Computed values

* Ti6In2N (space group P-3m1): HSE03 mean atomic volume 16.1 Å3/atom
* CaCu$_2$O$_3$ (space group Pmmn), -0.5% equibiaxial strain in (001): DFT-r2SCAN distance from O to its farthest first-shell neighbor 2.029 Å, (001) out-of-plane strain 0.612 %
* Ti$_2$MoS$_4$Se$_2$ (space group P3m1): r²SCAN+rVV10 calculated band gap E$_g$ 0.00 eV
* HfMn$_2$Sb$_2$ (space group I4/mmm): DFT-HSE06 bulk elastic modulus 79 GPa
* Rh$_2$CoPtAl$_4$ (space group R-3m), -2% equibiaxial strain in (0001): DFT-PBEsol mean atomic volume 12.7 Å3/atom
* ZrTiPd$_2$Cu$_2$Al$_2$ (space group P-4m2), +0.75% [001] uniaxial strain: DFT-r2SCAN unit cell dimension a 4.357 Å, lattice constant c 6.348 Å, crystallographic density D$_x$ 7.345 g/cm^3, average nearest-neighbor distance ⟨d$_{NN}$⟩ 2.661 Å, d$_{min}$(Al–first shell) 2.626 Å, distance from Al to its farthest first-shell neighbor 3.174 Å
* Au$_8$Ag (space group I4/mmm), +0.5% [110] uniaxial strain: DFT-PBEsol (remark: doubtful) electronic density of states near the Fermi level (within about 0.2 eV) 0.252 states/eV per atom
* beta-BeO, +1% equibiaxial strain in (001): Tersoff (force field) (remark: without LO-TO splitting) ω$_{max}$(Γ) 1261 cm-1 [lab value: unstrained BeO (bromellite, P63mc): highest zone-centre phonon 1097 cm⁻¹ (Raman)]